First-principles data

Formula, Symmetry, Case, Method, Remark, Result, measured
CoCu₂ intermetallic, C2/m, "(110)-oriented surface, 7.1 Å thick film", PBEsol, -, average nearest-neighbour interatomic distance 2.375 Å; slab thickness between the outermost nuclei 6.089 Å; minimum atomic pair distance r_min 2.255 Å, -
CdHgI4, P-4m2, "Te substituting for I (next to 2 Cd), 1 in 16", PBE0, -, calculated HOMO-LUMO gap 1.872 eV; total spin moment m_s of the cell 1 μB; largest on-site spin moment 0.472 μB, -
Zn5SeTe4, I-4, "(100) surface, 9.5 Å film", HSE06@PBE, -, calculated band gap E_g 2.2 eV, -
K₂O₆BrCl, R3m, -, PBEsol, -, formation enthalpy -0.8 eV/atom, -
Mg2HgZn2Te5, R3m, "(11-20) surface, 9.0 Å film", PBE, -, calculated E_g (direct) 1.552 eV, -
Mg₇La intermetallic, P4/mmm, "V_Mg⁰ defect (site 2 of 4), +2% biaxial (001) strain, 64-atom supercell, La-rich conditions", MACE-MPA-0 (machine-learned potential), -, formation enthalpy 1.4 eV, -
emplectite BiCuS₂, -, -, PBE, doubtful: it includes the strain energy of another functional's geometry, formation enthalpy -0.3 eV/atom, "formation enthalpy -0.3581 eV/atom (298 K, EMF)"
InGa₂Al₃N₆ (indium gallium aluminum nitride), Cm, "V_Al⁰ defect (site 2 of 3), 36-atom supercell, elemental reference states", PBEsol, -, formation enthalpy 9.3 eV, -
Ge₅Si₃C₂, Cm, -, SCAN, -, electronic density of states near the Fermi level (within about 0.4 eV) 0.065 states/eV per atom, -
SnIn₁₅Sb₁₂As₄, R3m, -, optB88-vdW, -, calculated HOMO-LUMO gap 0.000 eV, -
GaIn₄As₄Sb, R3m, "(112̄0)-oriented surface, 4.3 Å thick film", LAK, doubtful: it includes the strain energy of another functional's geometry, γ_surf 0.4 J/m2, -
Sb2Se2Te, R-3m, "sheet, 2 layers", revPBE+D3(BJ), -, ionization potential 4.9 eV, -